Computed values

formula & theory & remark & excess volume per area [Å] \\
\hline
(41-53) twin boundary in WC & DFT (r2SCAN) & not checked against measurements & 0.23 \\